Calculated properties

With DFT (r2SCAN), we obtain for the polar o-phase of Hf₀.₅Zr₀.₅O₂ (Pca2₁) (ε = -3% (biaxial), (101) film, Hf₁₆Zr₁₆O₆₄ SQS supercell, uniform P reversal along the tetragonal-mediated path) (remark: not checked against measurements) a spontaneous polarization P_s (half the switched charge along c) of 58.0 μC/cm². With r²SCAN+rVV10, we obtain for wurtzite ZnS with Mg on 4.17% of the cation sites (stress-free, one quasi-random Zn46Mg2S48 cell, uniform polarization reversal through the layered hexagonal structure) a spontaneous polarization P_s (half the switched charge along c) of 63.8 μC/cm², a mean anion–cation relative displacement of 1.570 angstrom and a mean effective charge of an anion over its switching displacement of -1.98 e. With r²SCAN+rVV10, we obtain for the wurtzite polymorph of ZnS (stress-free, uniform polarization reversal through the layered hexagonal structure) a spontaneous polarization P_s (half the switched charge along c) of 64.2 μC/cm², a mean anion–cation relative displacement of 1.569 angstrom and a mean effective charge of an anion over its switching displacement of -1.98 e.